Calculated properties

compound; symmetry; system; functional; result
tetragonal SrIrAgGe; P4/nmm; 193Ir Mössbauer spectroscopy; r²SCAN; "Ir Mössbauer ΔEQ 2.56 mm/s; iridium electric field gradient (Vzz) 16.6 ×10²¹ V/m²; (Vxx − Vyy)/Vzz at the Ir site 0.00"
rhombohedral KLi2Au2As2; R-3m; 197Au Mössbauer spectroscopy; r²SCAN; "Au Mössbauer ΔEQ 2.65 mm/s; gold electric field gradient (Vzz) 25.0 ×10²¹ V/m²; (Vxx − Vyy)/Vzz at the Au site 0.00"
AgMgIrCl6; P-31c; 193Ir Mössbauer spectrum; r²SCAN; "Ir Mössbauer ΔEQ -0.05 mm/s; iridium electric field gradient (Vzz) -0.33 ×10²¹ V/m²; (Vxx − Vyy)/Vzz at the Ir site 0.00"
AuGe13Si17P; Pm; 197Au Mössbauer spectrum; r²SCAN; "Au Mössbauer ΔEQ -2.77 mm/s; gold electric field gradient (Vzz) -25.9 ×10²¹ V/m²; (Vxx − Vyy)/Vzz at the Au site 0.21"
monoclinic ScIrCl6; C2; 193Ir Mössbauer spectroscopy; r²SCAN+rVV10; "Ir Mössbauer ΔEQ -0.23 mm/s; iridium electric field gradient (Vzz) -1.44 ×10²¹ V/m²; (Vxx − Vyy)/Vzz at the Ir site 0.44"
Cs3RbAu2Bi2; Pm; 197Au Mössbauer spectrum; r²SCAN+rVV10; "Au Mössbauer ΔEQ -4.92 mm/s; gold electric field gradient (Vzz) -46.1 ×10²¹ V/m²; (Vxx − Vyy)/Vzz at the Au site 0.18"
tetragonal BaAuZn2Sn; I4mm; 197Au Mössbauer spectroscopy; r²SCAN; "Au Mössbauer ΔEQ -0.45 mm/s; gold electric field gradient (Vzz) -4.23 ×10²¹ V/m²; (Vxx − Vyy)/Vzz at the Au site 0.00"
Mg6IrAu5; Cmmm; 193Ir Mössbauer spectrum; r²SCAN; "Ir Mössbauer ΔEQ 0.56 mm/s; iridium electric field gradient (Vzz) 3.36 ×10²¹ V/m²; (Vxx − Vyy)/Vzz at the Ir site 0.73"
CuZnAuF6; C2/c; 197Au Mössbauer spectrum; r²SCAN; "Au Mössbauer ΔEQ -2.35 mm/s; gold electric field gradient (Vzz) -21.6 ×10²¹ V/m²; (Vxx − Vyy)/Vzz at the Au site 0.40"
orthorhombic Ca2IrSi; Amm2; 193Ir Mössbauer spectroscopy; r²SCAN; "Ir Mössbauer ΔEQ -2.82 mm/s; iridium electric field gradient (Vzz) -18.2 ×10²¹ V/m²; (Vxx − Vyy)/Vzz at the Ir site 0.07"
Ca4IrAu; C2/c; 197Au Mössbauer spectrum; r²SCAN; "Au Mössbauer ΔEQ 1.07 mm/s; gold electric field gradient (Vzz) 9.75 ×10²¹ V/m²; (Vxx − Vyy)/Vzz at the Au site 0.49"
BaAgAuZn; R3m; 197Au Mössbauer spectrum; r²SCAN; "Au Mössbauer ΔEQ 2.82 mm/s; gold electric field gradient (Vzz) 26.6 ×10²¹ V/m²; (Vxx − Vyy)/Vzz at the Au site 0.00"
BaAu4Bi; F-43m; 197Au Mössbauer spectrum; r²SCAN; "Au Mössbauer ΔEQ -2.29 mm/s; gold electric field gradient (Vzz) -21.6 ×10²¹ V/m²; (Vxx − Vyy)/Vzz at the Au site 0.00"
K2AuTaSe4; Fddd; 197Au Mössbauer spectrum; r²SCAN+rVV10; "Au Mössbauer ΔEQ -1.43 mm/s; gold electric field gradient (Vzz) -13.4 ×10²¹ V/m²; (Vxx − Vyy)/Vzz at the Au site 0.12"
orthorhombic Zr2NiIr; Amm2; 193Ir Mössbauer spectroscopy; r²SCAN; "Ir Mössbauer ΔEQ 3.71 mm/s; iridium electric field gradient (Vzz) 23.7 ×10²¹ V/m²; (Vxx − Vyy)/Vzz at the Ir site 0.29"
orthorhombic Cs3AuPb4; Pmmn; 197Au Mössbauer spectroscopy; r²SCAN; "Au Mössbauer ΔEQ -4.03 mm/s; gold electric field gradient (Vzz) -37.9 ×10²¹ V/m²; (Vxx − Vyy)/Vzz at the Au site 0.10"